Computed values

r2SCAN+rVV10 gives the band of the O-H stretch of weakly hydrogen-bonded OH bonded to Si (2 modes per cell) at the reacting site after the step O-MoCl4* + SiH4 → O-MoHCl3* + SiH3Cl (earlier: MoCl5 binds at O-H and loses Cl as HCl) on α-cristobalite SiO2(101) surface with 4.9 single silanol groups per nm² (supercell cross-section 1.6 nm²) (remark: such values missed their lab check in r2SCAN+rVV10; noisy force constants; the product may have lower forms) a min. harmonic freq. in the band of 3719 cm-1 and a harmonic wavenumber of the highest mode in the band of 3753 cm-1.